[SevenNet-l3i5+D3(BJ) (machine-learned potential)] AuScO2 in R-3m: lowest optical phonon at the zone centre (negative if imaginary) = 101.4 cm⁻¹
[DFT-PBEsol] FeB2 in P6/mmm: lowest optical phonon at the zone centre (negative if imaginary) = 312.1 cm⁻¹
[PET-MAD-S 1.6+D3(BJ) (machine-learned potential)] LuHBrI in P-3m1: lowest optical phonon at the zone centre (negative if imaginary) = 17.48 cm⁻¹
[SevenNet-l3i5 (machine-learned potential)] MnRhGa in Pnma (remark: not the ground state): lowest optical phonon at the zone centre (negative if imaginary) = 56.40 cm⁻¹
[MACE-MPA-0 (machine-learned potential)] V2SnO6 in C2/c: lowest optical phonon at the zone centre (negative if imaginary) = 65.38 cm⁻¹
[PET-OMat-S (machine-learned potential)] Hf3Nb3Ir2 in Pmm2: lowest optical phonon at the zone centre (negative if imaginary) = 68.57 cm⁻¹
[DFT-PBEsol] LuPt5As in P4/mmm: lowest optical phonon at the zone centre (negative if imaginary) = 83.78 cm⁻¹
[SevenNet-l3i5 (machine-learned potential)] TiNi2Al5 in Cm: lowest optical phonon at the zone centre (negative if imaginary) = 18.58 cm⁻¹
[SevenNet-l3i5 (machine-learned potential)] Pd7Au2 in P-31m: lowest optical phonon at the zone centre (negative if imaginary) = 61.23 cm⁻¹
[MACE-MPA-0 (machine-learned potential)] NaSb3O4Br2 in Amm2: lowest optical phonon at the zone centre (negative if imaginary) = 50.56 cm⁻¹
[DFT-PBEsol] Na2NiH4 in I4/mmm: lowest optical phonon at the zone centre (negative if imaginary) = 164.9 cm⁻¹
[PET-OMat-S (machine-learned potential)] HfTi3V8N4 in I4mm: lowest optical phonon at the zone centre (negative if imaginary) = 99.81 cm⁻¹
[SevenNet-0 (machine-learned potential)] La3Au2Sn4 in C2/m: lowest optical phonon at the zone centre (negative if imaginary) = 21.86 cm⁻¹
[DFT-PBEsol] K2S3 in Cmc2_1, uniaxial [100] strain of +2.4%: lowest optical phonon at the zone centre (negative if imaginary) = 61.85 cm⁻¹
[r²SCAN+D3(BJ)] C14H4S12 in P-1: lowest optical phonon at the zone centre (negative if imaginary) = 47.40 cm⁻¹
[DFT-PBEsol] La2Ir3PdSi4 in P-4m2: lowest optical phonon at the zone centre (negative if imaginary) = 73.66 cm⁻¹
[PET-OMat-S (machine-learned potential)] Y6MoO12 in R-3: lowest optical phonon at the zone centre (negative if imaginary) = 109.8 cm⁻¹
[rev-vdW-DF2] AuPO2 in Pm: lowest optical phonon at the zone centre (negative if imaginary) = 124.6 cm⁻¹
[EAM (force field)] ZrCoNi in Cmcm: lowest optical phonon at the zone centre (negative if imaginary) = 95.83 cm⁻¹
[PET-OMat-S (machine-learned potential)] CoNiCu6 in P4/mmm: lowest optical phonon at the zone centre (negative if imaginary) = 119.9 cm⁻¹
[EAM (force field)] Ni2Cu4Al9 in P-3m1: lowest optical phonon at the zone centre (negative if imaginary) = 36.11 cm⁻¹
[PET-MAD-S 1.6 (machine-learned potential)] Cu5Pb in C2/m: lowest optical phonon at the zone centre (negative if imaginary) = 79.80 cm⁻¹
[SevenNet-l3i5 (machine-learned potential)] Ca2ZrTaO6 in Fm-3m: lowest optical phonon at the zone centre (negative if imaginary) = -206.5 cm⁻¹
[PET-OMat-S (machine-learned potential)] Co5Ni3 in Cmmm: lowest optical phonon at the zone centre (negative if imaginary) = 139.6 cm⁻¹
[PET-OMat-S+D3(BJ) (machine-learned potential)] GaAl4As2Sb3 in I-4m2: lowest optical phonon at the zone centre (negative if imaginary) = 50.85 cm⁻¹
[PET-OMat-S+D3(BJ) (machine-learned potential)] C6H2Br2N2O in P212121 (remark: doubtful: it relaxed to a cell whose proportions differ from the given one's by over 8%): lowest optical phonon at the zone centre (negative if imaginary) = 14.92 cm⁻¹
[DFT (LDA)] CsH in Pm-3m, +3% biaxial strain in the (111) plane: lowest optical phonon at the zone centre (negative if imaginary) = 339.0 cm⁻¹, mean electronic relative permittivity = 4.106, long-wavelength refractive index (mean over directions) = 2.026, birefringence (extraordinary less ordinary index) = -0.006; vs experimental value: unstrained CsH (Fm-3m): refractive index 1.28 (at 589 nm)
[rVV10] C32H30O8S2 in P-1: lowest optical phonon at the zone centre (negative if imaginary) = 33.14 cm⁻¹
[rVV10] C11H15CuCl2N2O2 in P1 (remark: doubtful: the cell isn't fully relaxed): lowest optical phonon at the zone centre (negative if imaginary) = 36.96 cm⁻¹
[DFT-PBEsol] In5AlSb3As3 in P3m1: lowest optical phonon at the zone centre (negative if imaginary) = 25.35 cm⁻¹
[SevenNet-l3i5 (machine-learned potential)] TiV5C4 in P4/m: lowest optical phonon at the zone centre (negative if imaginary) = 99.31 cm⁻¹
[DFT-r2SCAN] Nb5WMo4 in P4/mmm: lowest optical phonon at the zone centre (negative if imaginary) = 45.67 cm⁻¹